{"formula": "PbTiO3/KNbO3 interface, (001) orientation, at the in-plane lattice constant of PbTiO3", "xc": "a dielectric-dependent hybrid + spin-orbit coupling", "hole barrier from the first layer into the second [eV]": 1.025, "calculated first layer's gap [eV]": 2.467, "calculated second layer's gap [eV]": 2.958}
{"formula": "SrN2O6(100)/MoO3(100) stack", "xc": "r²SCAN+rVV10", "work of separation [J/m²]": 0.21, "shortest distance across [Å]": 2.57, "interface dipole [eV]": 0.65}
{"formula": "Dy2O2Te(101) deposited on MgI2(0001)", "xc": "r²SCAN+rVV10 with HSE06 band edges", "remark": "4f levels left out", "valence offset (film less substrate) [eV]": 3.67, "conduction offset (film less substrate) [eV]": 1.20}
{"formula": "Pm-3m LaSn3(111) on Fm-3m Na2S(111)", "xc": "r²SCAN+rVV10 with HSE06 band edges", "remark": "this method failed a lab check: a barrier's change between two metals on one substrate", "electron barrier [eV]": 1.19, "hole barrier [eV]": 2.40}